r²SCAN gives orthorhombic TaRuO4 (Pmmm, orthorhombic) an energy of formation of -2.11 eV per atom.
PBEsol predicts that CsCl-type CoFe (remark: doubtful) has an elastic constant C44 of 143.7 GPa.
PBEsol predicts that orthorhombic TlGaTi2S6 (Pmm2, orthorhombic) has a lattice constant a of 4.772 Å, a lattice constant b of 9.148 Å, a lattice constant c of 5.510 Å, a density of 3.880 g/cm³ and a mean distance to the nearest neighbour of 2.305 Å.
HSE06 predicts that a two-dimensional (2D) nanosheet of HfSnSe2S2 (in-plane uniaxial ε = -0.8%, ⊥ shortest lattice translation) has a calculated band gap of 0.28 eV.